First-principles data

AlNb0.9Ta0.1O4 (C2/m), random alloy / r²SCAN / atomic volume 11.8 Å3/atom
chalcopyrite BeSiAs₂, native silicon interstitial / r2SCAN with HSE06 band edges / zero-phonon line energy E_ZPL for capture of an electron by the defect with charge +1 0.93 eV / reorganization energy for electron capture by the q = +1 defect 0.72 eV
BiCdS₂Br (C2/m, monoclinic), indium-for-cadmium substitution, 2a position (0, 0, 0), optimal growth conditions for forming this defect / r2SCAN with HSE06 band edges / ΔE_f(q = +1) with the Fermi energy at the VBM -1.56 eV
Fe₁₁O₁₂ (P1̄, triclinic), (010)-oriented surface, terminated by Fe₃.₅O₃ (out of Fe₄O₃) over O, from the bulk band edges / r2SCAN+U / E_vac − E_CBM 2.59 eV
InGaZnO4 (P2/m), Li on Zn's site next to a vacancy of In, an ordered alloy / r²SCAN (remark: the host may rearrange around Li_Zn–v_In(-1); Li_Zn–v_In can rearrange into a lower defect; the host may rearrange around v_In(0)) / E_bind (energy released on pairing) for Li_Zn⁻¹ + V_In⁰ ⇌ (Li_Zn–V_In)⁻¹ 0.50 eV
K6Si2O7 (P21/c), interstitial H / HSE06 / ε(+1/−1) − E_v 3.48 eV / E_c − ε(+1/−1) 1.77 eV
Y₂B₅ (P2₁/c, monoclinic), (001)-oriented surface, terminated by B over Y / r²SCAN / workfunction 3.57 eV
BaSe2 (C2/c), Br on Se's site, in the growth that favours it most / r2SCAN+rVV10 with HSE06 band edges / ΔE_f(q = +1) with the Fermi energy at the VBM 0.12 eV / ΔE_f(q = -1) with the Fermi energy at the VBM 1.44 eV
alpha-Al₂O₃, zinc-for-aluminum substitution next to an interstitial copper atom / HSE06 (remark: Zn_Al–Cu_i can rearrange into a lower defect) / E_bind (energy released on pairing) for Zn_Al⁻¹ + Cuᵢ⁺² ⇌ (Zn_Al–Cuᵢ)⁺¹ 1.14 eV / E_bind (energy released on pairing) for Zn_Al⁻¹ + Cuᵢ⁺¹ ⇌ (Zn_Al–Cuᵢ)⁰ 0.76 eV
BaRhGa (P4/nmm) / r2SCAN+rVV10 / calculated band gap 0.00 eV
sillenite-type Bi₁₂TiO₂₀, (110)-oriented surface, terminated by a half layer of Bi over 3 O, from the bulk band edges / HSE06 / E_vac − E_CBM 2.58 eV
Cs₂PSe₅ (P1̄, triclinic), (001)-oriented surface, terminated by Se over Cs, from the bulk band edges / r2SCAN+rVV10 / ionization potential 5.05 eV
Y₅Ge₂Sn₂ (Cmce, orthorhombic), random-alloy phase / r²SCAN (remark: The cell didn't keep the structure that is given, since it was strained by 5%, so its values are those of a distorted form) / formation energy per atom -0.93 eV atom⁻¹
anosovite-type Ta₃N₅, yttrium-for-tantalum substitution, 4c site at fractional coordinates (0, 0.2, 0.25), chemical potentials from the compound's predicted decomposition products / r2SCAN with HSE06 band edges (remark: further charges may be stable) / E_form (E_F at midgap) 2.88 eV
YPdSn (Pnma, orthorhombic), (101)-oriented surface, terminated by Y over YPdSn / r²SCAN / workfunction 3.34 eV
delafossite CuFeO2 (R-3m), (11-20) surface, ending in CuFeO2 over CuFeO2 / r2SCAN+U / outward displacement of the outermost Cu atoms relative to the slab centre -0.16 Å / outward displacement of the outermost Fe atoms relative to the slab centre -0.19 Å / outward displacement of the outermost O atoms relative to the slab centre -0.04 Å
ordered Ga₀.₅Al₀.₅BO₃ (R3̄, rhombohedral), (101̄1)-oriented surface, terminated by a half layer of Ga over O / r²SCAN / specific surface energy 1.57 J/m2
tetragonal AgGaS₂, silicon-for-gallium substitution, growth conditions giving the lowest defect formation energy / r2SCAN with HSE06 band edges / ΔE_f(q = +1) with the Fermi energy at the VBM -0.74 eV / ΔE_f(q = 0) with the Fermi energy at the VBM 1.47 eV / ΔE_f(q = -1) with the Fermi energy at the VBM 4.10 eV
zincblende AlAs (F4̄3m, cubic), neutral aluminum vacancy, Al-rich growth conditions / r²SCAN / unrelaxed defect formation energy 4.70 eV / total moment difference (final − initial) 3 μ_B
hexagonal antiperovskite Ba₃SbN, native antimony interstitial / HSE06 / ε(+1/−1) − E_v 0.44 eV / E_c − ε(+1/−1) 0.99 eV
Y₃IrO₆ (R3̄, rhombohedral), interstitial hydrogen atom, growth conditions giving the lowest defect formation energy / r2SCAN with HSE06 band edges / E_form (E_F at midgap) 2.09 eV
monoclinic ZrO₂, magnesium-for-zirconium substitution next to a silicon-for-zirconium substitution / HSE06 / E_bind (energy released on pairing) for E_F = E_v + E_g/2 0.57 eV
4H-SiC, migration of the cobalt interstitial, neutral, unpaired electrons: 1 / RPA+ on HSE06's orbitals (remark: this method missed its lab check) / migration energy barrier E_m within the (0 0 1) plane 1.95 eV
C15 ZrFe₂ (Fd3̄m, cubic), (100)-oriented surface, terminated by a half layer of Zr over 2 Fe / r²SCAN / specific surface energy 2.50 J/m2
BiCuW₂O₈ (P1̄, triclinic), native oxygen interstitial / r2SCAN with HSE06 band edges (remark: further charges may be stable) / ε(−1/−2) − E_v 0.62 eV / E_c − ε(−1/−2) 1.73 eV
HfZr2C3 (C2/m), (131) surface, ending in HfZr2C3 over HfZr2C3 / r²SCAN / workfunction 4.08 eV
defect chalcopyrite ZnGa₂Te₄, tellurium vacancy, growth conditions giving the lowest defect formation energy / r2SCAN+rVV10 with HSE06 band edges / ΔE_f(q = +2) with the Fermi energy at the VBM 1.41 eV / ΔE_f(q = +1) with the Fermi energy at the VBM 1.99 eV / ΔE_f(q = 0) with the Fermi energy at the VBM 1.98 eV / ΔE_f(q = -1) with the Fermi energy at the VBM 3.26 eV / ΔE_f(q = -2) with the Fermi energy at the VBM 4.70 eV
rhombohedral LaOF, magnesium-for-lanthanum substitution / HSE06 (remark: further charges may be stable) / ε(0/−1) − E_v 0.76 eV / E_c − ε(0/−1) 5.09 eV
orthorhombic ZnSb, carbon-for-antimony substitution / r2SCAN with HSE06 band edges / ε(0/−1) − E_v 0.00 eV / E_c − ε(0/−1) 0.62 eV
SrAl2Si2 (P-3m1), (10-11) surface, ending in Al over Si / r²SCAN / specific surface energy 0.62 J/m2
MnWO4 (P2/c), (110) surface, ending in O over O, from the bulk band edges / r2SCAN+U / E_vac − E_CBM 4.75 eV
β-Ga₂O₃, migration of the tantalum interstitial, +3 charge state / RPA+ on HSE06's orbitals (remark: In r2SCAN a form with the displaced host atom further from the guest, or the host further rearranged, lies up to 0.5 eV below the lowest compact form; this method missed its lab check) / [0 0 1] migration barrier 1.40 eV